beta-tin germanium (I41/amd) was studied in HSE06, where its enthalpy of formation equals 0.33 eV per atom. tetragonal NaGaF4 (sodium gallium fluoride) (I41/a) was studied in r²SCAN0, where its enthalpy of formation equals -3.03 eV per atom. hexagonal Nb2PtC (niobium platinum carbide) (P63/mmc) was studied in r²SCAN, where its bulk modulus K equals 244 GPa. tetragonal La6PdI10 (lanthanum palladium iodide) (I4/mmm) was studied in r²SCAN+rVV10, where its magnetic moment per atom equals 0.01 Bohr magnetons per atom.